DFT results

Formula; Symmetry; Theory; Result
SrCa₈Rh₂; #12; DFT (r2SCAN); "mean Bader basin volume (Sr) 51.4 Å³; mean Bader basin volume (Ca) 28.4 Å³; mean Bader basin volume (Rh) 62.4 Å³"
PdAuSb₄; #14; DFT (r2SCAN); "mean Bader basin volume (Pd) 20.0 Å³; mean Bader basin volume (Au) 23.8 Å³; mean Bader basin volume (Sb) 25.4 Å³"
C₈H₆IN₃; #33; r2SCAN+rVV10; "mean Bader basin volume (C) 10.7 Å³; mean Bader basin volume (H) 6.8 Å³; mean Bader basin volume (N) 12.4 Å³; mean Bader basin volume (I) 44.6 Å³"
K₂CuGa₃Se₆; #15; r2SCAN+rVV10; "mean Bader basin volume (K) 21.9 Å³; mean Bader basin volume (Cu) 15.2 Å³; mean Bader basin volume (Ga) 14.3 Å³; mean Bader basin volume (Se) 34.6 Å³"